Computed values

Q: What does r²SCAN+rVV10 give for Pm-3m SmRh(110) on F-43m BAs(110)?
A: The d_min (film–substrate) is 2.31 Å and the interfacial dipole energy is -1.16 eV.

Q: What does HSE06+SOC give for the junction between InₓGa₁₋ₓAs (x = 0.125) and InₓGa₁₋ₓP (x = 0.5625) on In₀.₁₂₅Ga₀.₈₇₅As(001)?
A: The conduction-band edge of the second layer above that of the first layer is 0.273 eV, the valence-band edge of the first layer above that of the second layer is 0.458 eV, the computed band gap of the first layer is 1.05 eV and the computed band gap of the second layer is 1.78 eV.